Calculated properties

- model SiOCH: methylated a-SiO2, 2.8 Si-CH3 nm⁻², 1.4 OH nm⁻², inhibitor layer of trichloro(propyl)silane (bound by Si(nPr)Cl3 + H* → SiC3H7Cl2* + HCl), 1.45 nm² surface unit cell: HSE06-D3(BJ)//r2SCAN+rVV10 (remark: r2SCAN+rVV10 missed its lab check on layers' densities and losses; another form might fill its gaps; one patch of a glass that a learned potential made; the slab may have a lower form; this layer may not form) reaction energy per added molecule (from 0 to 0.7 per nm²) -0.80 eV, reaction energy per added molecule (from 0.7 to 1.4 per nm²) 0.57 eV
- alpha-silicon nitride (P31c, trigonal), Na in an interstitial position, using elemental reference phases for the atomic chemical potentials: r2SCAN with HSE06 band edges (remark: a lower state may be missing; not checked against measurements) formation energy with Fermi level in mid gap -0.31 eV, most stable charge with Fermi level in mid gap 1 e